Simulation summary

We ran r²SCAN on BaRu2O5 in P-1 and found that its calculated smallest direct gap is 0.40 eV.